Calculated properties

Q: What does DFT-PBEsol give for Cu2SSe in P3m1 (-1% biaxial strain in the (100) plane)?
A: The mean density of states in a window of roughly ±0.4 eV centred on E_F is 0.344 states/eV per atom, the E_strain is 1.119 meV atom⁻¹ and the mean biaxial stress (tension positive) is -0.944 GPa.

Q: What does DFT-PBE give for hexagonal Ir₆ZrCaSi₄ in P6/mmm, No. 191?
A: The mean density of states in a window of roughly ±0.4 eV centred on E_F is 0.356 states/eV per atom.

Q: What does DFT-PBEsol give for monoclinic Hf₃Ti₂Zr₂Si₅ in C2, No. 5 (at a pressure of 6 GPa)?
A: The mean density of states in a window of roughly ±0.4 eV centred on E_F is 0.681 states/eV per atom.

Task: estimate the DFT-r2SCAN result for tetragonal barium iron tantalate in P4/mmm, No. 123 (moments aligned ferromagnetically).
Answer: mean density of states in a window of roughly ±0.4 eV centred on E_F 0.103 states/eV per atom, spin polarization near the Fermi level -53.91 % and largest on-site spin moment 3.943 Bohr magnetons

Q: What does DFT-PBEsol give for NiAl5 in Immm (at 1.5 GPa)?
A: The mean density of states in a window of roughly ±0.4 eV centred on E_F is 0.409 states/eV per atom.

Q: What does DFT-PBEsol give for rhombohedral NbZr₆N₇ in R3̄m, No. 166 ((0001) biaxial strain, ε = -0.5%)?
A: The mean density of states in a window of roughly ±0.4 eV centred on E_F is 0.332 states/eV per atom, the E_strain is 0.809 meV atom⁻¹ and the mean biaxial stress (tension positive) is -2.280 GPa.

Q: What does DFT (LDA) give for Hf2Se3Te in P-3m1 (remark: doubtful)?
A: The mean density of states in a window of roughly ±0.4 eV centred on E_F is 0.164 states/eV per atom.

Q: What does DFT-PBEsol give for tetragonal Co₂Sr₃O₅Cl₂ in I4/mmm, No. 139 ((001) biaxial strain, ε = -1%)?
A: The mean density of states in a window of roughly ±0.4 eV centred on E_F is 0.551 states/eV per atom, the spin polarization near the Fermi level is -66.43 %, the E_strain is 1.799 meV atom⁻¹ and the mean biaxial stress (tension positive) is -1.900 GPa.

Q: What does DFT-PBEsol give for monoclinic ordered Hf₀.₈₇₅Zr₀.₁₂₅C in C2/m, No. 12?
A: The mean density of states in a window of roughly ±0.4 eV centred on E_F is 0.147 states/eV per atom.

Q: What does DFT (LDA) give for tetragonal SnCdCuO₃ in P4mm, No. 99?
A: The mean density of states in a window of roughly ±0.4 eV centred on E_F is 0.238 states/eV per atom.

Task: estimate the DFT-PBEsol result for orthorhombic AlCoNb in Amm2, No. 38 (under uniaxial strain of -1% in the [010] direction).
Answer: mean density of states in a window of roughly ±0.4 eV centred on E_F 0.947 states/eV per atom, E_strain 1.422 meV atom⁻¹ and uniaxial stress (tension positive) -3.155 GPa

Q: What does DFT-PBE give for Ta4WVC6 in P3m1?
A: The mean density of states in a window of roughly ±0.4 eV centred on E_F is 0.380 states/eV per atom.